{"formula": "SrSi2O2N2", "sg": "Cmc21, orthorhombic", "xc": "r²SCAN", "magnetization M [μB per atom]": 0.00}
{"formula": "ScBr2Cl", "sg": "C2/m, monoclinic", "xc": "HSE", "calculated band gap [eV]": 4.14}